rhombohedral PbAlBHfSe6 (space group R3) / HSE / energy of formation: -0.7 eV/atom